Simulation summary

When the reaction Ge-Se + CH3OH → Ge-OCH3 + H-Se of one molecule with one Ge-Se bond in non-crystalline GeSe (activated complex for one scissile bond (2.36 Å, chosen for a low TS), attacked Ge center bound to 4 Se, leaving-group Se to 2 Ge at 97° to the scissile bond) is calculated with r2SCAN+rVV10 (remark: a learned potential made the glass; a higher saddle may lie on the way), the imaginary wavenumber with the rest of the glass held still is 92 cm-1, the distance from the attacked Ge to the leaving Se is 3.93 Å, the distance from the attacked Ge to the molecule's O is 1.85 Å, the distance from the molecule's O to the transferred H is 1.30 Å and the distance from the leaving Se to the transferred H is 1.62 Å.